[r²SCAN+rVV10] slab model of the orthorhombic Pca21 HfO2 (011) surface (free-standing, 5 cation layers), polar axis: c, adsorbates: none (remark: not checked against measurements; it may have no barrier to the lower form; only metastable): E_vac(P+ face) − E_vac(P− face) = -1.55 eV